Calculated properties

Q: What does HISS give for Pd_Mg in rocksalt MgO (net spin 2 μB at charge 0 and 1 μB at charge -1) (remark: such values missed their lab check)?
A: The vertical emission energy for radiative capture of an electron by the defect in charge state 0 is 1.44 eV, the E_opt (vertical), electron photoionization to the conduction band from charge -1 is 4.36 eV, the vertical PL energy, valence band hole captured by the defect at q = -1 is 3.45 eV and the vertical optical ionization energy, hole to the valence band, initial charge state 0 is 6.37 eV.

Task: estimate the HISS result for the (Li_i + S_O) complex in alpha-quartz SiO2 (space group P3_221) (net spin 1 μB at charge 0 and 0 μB at charge -1) (remark: one charge is never the lowest (negative U); such values missed their lab check).
Answer: vertical emission energy for radiative capture of an electron by the defect in charge state 0 0.71 eV, E_opt (vertical), electron photoionization to the conduction band from charge -1 5.13 eV, vertical PL energy, valence band hole captured by the defect at q = -1 3.84 eV and vertical optical ionization energy, hole to the valence band, initial charge state 0 8.27 eV

Task: estimate the HISS result for the (Pt_Si + As_Si) complex in c-Si (net spin 0 μB at charge +1 and 1 μB at charge 0) (remark: such values missed their lab check).
Answer: vertical emission energy for radiative capture of an electron by the defect in charge state +1 0.56 eV, E_opt (vertical), electron photoionization to the conduction band from charge 0 0.84 eV, vertical PL energy, valence band hole captured by the defect at q = 0 0.58 eV and vertical optical ionization energy, hole to the valence band, initial charge state +1 0.86 eV

Q: What does HSE06 give for Sn_La in hexagonal La2O3 (space group P-3m1) (net spin 1 μB at charge -2 and 0 μB at charge -3) (remark: one charge is never the lowest (negative U); the same atoms are lower as another defect; the host also self-traps holes; such energies were too low in their lab check)?
A: The vertical PL energy, valence band hole captured by the defect at q = -3 is 3.29 eV and the vertical optical ionization energy, hole to the valence band, initial charge state -2 is 5.20 eV.

Task: estimate the HISS result for Pd_Zr in monoclinic ZrO2 (net spin 2 μB at charge +2 and 1 μB at charge +1, in a metastable form at charge +2) (remark: the same atoms are lower as another defect; such values missed their lab check).
Answer: vertical emission energy for radiative capture of an electron by the defect in charge state +2 3.95 eV

Q: What does DD-r²SCAN give for V_As in B3 AlAs (net spin 0 μB at charge +3 and 1 μB at charge +2) (remark: one charge is never the lowest (negative U); such values missed their lab check)?
A: The vertical emission energy for radiative capture of an electron by the defect in charge state +3 is 1.40 eV and the vertical optical ionization energy, hole to the valence band, initial charge state +3 is 0.95 eV.

Q: What does HSE06 give for Ga on Si's site next to interstitial H in 4H-SiC (space group P63mc) (on the quasi-cubic site of Si, net spin 1 μB at charge -1 and 0 μB at charge -2) (remark: one charge is never the lowest (negative U); the pair isn't bound at some charges; such energies were too low in their lab check)?
A: The vertical emission energy for radiative capture of an electron by the defect in charge state -1 is 0.71 eV, the E_opt (vertical), electron photoionization to the conduction band from charge -2 is 2.17 eV, the vertical PL energy, valence band hole captured by the defect at q = -2 is 0.97 eV and the vertical optical ionization energy, hole to the valence band, initial charge state -1 is 2.43 eV.

Task: estimate the DD-r²SCAN result for Pd_Ga in zincblende GaAs (space group F-43m) (net spin 2 μB at charge -1 and 1 μB at charge -2) (remark: the spin is unsure; such values missed their lab check).
Answer: vertical emission energy for radiative capture of an electron by the defect in charge state -1 0.08 eV, E_opt (vertical), electron photoionization to the conduction band from charge -2 0.37 eV, vertical PL energy, valence band hole captured by the defect at q = -2 0.98 eV and vertical optical ionization energy, hole to the valence band, initial charge state -1 1.27 eV